diamond (carbon), point defect Na_C, charge -2, spin 1/2, about C3v symmetry, nucleus: C with 3 C at 1.47 Å and 1 Na at 1.86 Å, with the most spin; r2SCAN on HSE06 geometries (remark: in a test radical the isotropic part was over 25% off the all-electron value); isotropic ¹³C hyperfine coupling a: 133 MHz; axial ¹³C hyperfine coupling b (A∥ = a + 2b): 76.8 MHz
4H-silicon carbide, Mg_Si–C_i center, 4H polytype, charge -1, spin 1/2, on the quasi-cubic site of Si, about Cs symmetry, nucleus: C with 4 Si at 1.88 to 1.91 Å, 2.7 Å from the atom with the most spin, mean of 2 alike; PBEsol on HSE06 geometries; isotropic ¹³C hyperfine coupling a: 54.7 MHz; axial ¹³C hyperfine coupling b (A∥ = a + 2b): 4.47 MHz; net spin on the atom (in its Voronoi cell): 0.050 electrons